Simulation summary

Q: What does DFT (r2SCAN) give for Ba$_3$Ho$_4$O$_9$ [R32]?
A: The ΔH$_f$ is -3.5 eV atom⁻¹.

Task: estimate the r2SCAN+rVV10 result for ordered In$_{0.875}$Ga$_{0.125}$P [F-43m].
Answer: ΔH$_f$ -0.4 eV atom⁻¹

Task: estimate the DFT (r2SCAN) result for Ti6O [P-31m].
Answer: ΔH$_f$ -0.9 eV atom⁻¹

Q: What does DFT (LDA) give for TiGe [Pnma]?
A: The ΔH$_f$ is -0.7 eV atom⁻¹.

Task: estimate the r2SCAN+rVV10 result for Nd$_4$AsS$_3$ [I4/mmm].
Answer: ΔH$_f$ -2.2 eV atom⁻¹

Task: estimate the r2SCAN+U result for Ba$_{15}$Cu$_8$VO$_{24}$ [C2].
Answer: ΔH$_f$ -2.2 eV atom⁻¹

Q: What does r2SCAN+rVV10 give for α-KHF2 [I4/mcm]?
A: The ΔH$_f$ is -2.5 eV atom⁻¹.
When it is measured, the formation enthalpy is -927.7 kJ/mol, or -2.404 eV/atom (298.15 K).

Task: estimate the r2SCAN+D4 result for GeSb$_2$Te$_4$ [R3m].
Answer: ΔH$_f$ -0.1 eV atom⁻¹
As measured, GeSb2Te4 (layered tetradymite-like, R-3m) has a formation enthalpy of -79.14 kJ/mol (298 K, silver-saturated, extrapolated from 455-505 K, EMF of galvanic cells).

Task: estimate the r2SCAN+rVV10 result for Nb$_5$Te [Cmmm].
Answer: ΔH$_f$ -0.1 eV atom⁻¹

Task: estimate the r2SCAN+rVV10 result for Ag2AuBr6 [P21/c].
Answer: ΔH$_f$ -0.3 eV atom⁻¹

Task: estimate the r2SCAN+rVV10 result for KBaPSe$_4$ [Pnma].
Answer: ΔH$_f$ -1.2 eV atom⁻¹

Q: What does r2SCAN+rVV10 give for La$_{16}$Pd$_{15}$AuSb$_{32}$ [I-42m]?
A: The ΔH$_f$ is -1.0 eV atom⁻¹.